DFT results

Task: estimate the r2SCAN result for ScGeTe in P4/nmm (spin polarisation off).
Answer: average volume per atom 22.3 A^3/atom

Task: estimate the r2SCAN result for URh2B2C in I4/mmm.
Answer: average volume per atom 12.3 A^3/atom